Computed values

Sc2Te (space group Pnma); DFT-r2SCAN; magnetization M 0.00 μB per atom
Pt4Ge8P (space group P4mm); DFT-r2SCAN; magnetization M 0.00 μB per atom
Li7Au2 (space group P-3m1); DFT-r2SCAN; magnetization M 0.00 μB per atom
SrSnAs (space group P4/nmm); r2SCAN+rVV10; magnetization M 0.00 μB per atom
Y2Se3 (space group Fddd); r2SCAN+rVV10; magnetization M 0.00 μB per atom
CoHPO3·H2O (space group Pca2_1); r2SCAN+U+rVV10; magnetization M 0.00 μB per atom
AgMg11Ni12O24 (space group Cm); r2SCAN+U (remark: the magnetic order is undecided); magnetization M 0.10 μB per atom
I-copper tungsten sulfide; r2SCAN+rVV10; magnetization M 0.00 μB per atom
Ba2ZnNiO5 (space group P-6m2); r2SCAN+U; magnetization M 0.00 μB per atom
K8Sr8PbSn7HBr2Cl36F (space group P1); DFT-r2SCAN; magnetization M 0.00 μB per atom
Cu24Ge7Te (space group Imm2); DFT-r2SCAN; magnetization M 0.00 μB per atom
Sc2Cr3N6 (space group P63/mcm); DFT-r2SCAN; magnetization M 0.00 μB per atom
Bi4AuMo2ReO16 (space group P2); DFT-r2SCAN; magnetization M 0.00 μB per atom
ZnBe2S3 (space group P3_1); DFT-r2SCAN; magnetization M 0.00 μB per atom
TaV2Sn2C2 (space group P-3m1); DFT-PBEsol; magnetization M 0.00 μB per atom
Na2PtAs2 (space group Cmcm); r2SCAN+rVV10; magnetization M 0.00 μB per atom
Ca2Ni9B (space group P6/mmm); DFT-r2SCAN (remark: the magnetic order is undecided); magnetization M 0.26 μB per atom
La2MgSnO6 (space group R-3); DFT-r2SCAN; magnetization M 0.00 μB per atom
Co3As (space group Cmcm); DFT-r2SCAN (remark: the magnetic order is undecided); magnetization M 0.00 μB per atom
NiGaSb (space group R-3m); DFT-r2SCAN; magnetization M 0.00 μB per atom
Cs16Ag7In8RhCl48 (space group Fm-3m); HSEsol (remark: the magnetic order is undecided); magnetization M 0.03 μB per atom
rock-salt indium monoarsenide; DFT-r2SCAN; magnetization M 0.00 μB per atom
MgTi4C2N3 (space group P63/mmc); DFT-r2SCAN; magnetization M 0.00 μB per atom
ReRuB3 (space group P6_3mc); DFT-r2SCAN; magnetization M 0.00 μB per atom